Calculations on Ir2VSi in P4/mmm with r2SCAN yield an Ir 5d partial density of states at the Fermi level per eV per Ir atom of 0.19, a V 3d partial density of states at the Fermi level per eV per V atom of 0.87 and a Si 3p partial density of states at the Fermi level per eV per Si atom of 0.063.
Calculations on Cr2MnSi6 in C222 with r2SCAN yield a Cr 3d PDOS per atom integrated over occupied states of 5.6, a chromium 3d band centre (filled states only, Fermi level at zero) of -2.60 eV, a Mn 3d PDOS per atom integrated over occupied states of 6.2, a manganese 3d band centre (filled states only, Fermi level at zero) of -2.56 eV, a Si 3p PDOS per atom integrated over occupied states of 2.7 and a silicon 3p band centre (filled states only, Fermi level at zero) of -5.83 eV.
Calculations on SnPtS in Pca2_1 with r2SCAN yield a mean atoms-in-molecules (AIM) basin volume for Pt of 20.9 Å^3, a mean atoms-in-molecules (AIM) basin volume for Sn of 18.2 Å^3 and a mean atoms-in-molecules (AIM) basin volume for S of 19.4 Å^3.
Calculations on Mg2TiPd3 in Cmmm with r2SCAN yield a Ti 3d PDOS per atom integrated over occupied states of 2.8, a titanium 3d band centre (filled states only, Fermi level at zero) of -2.46 eV, a Pd 4d PDOS per atom integrated over occupied states of 9.5 and a palladium 4d band centre (filled states only, Fermi level at zero) of -3.62 eV.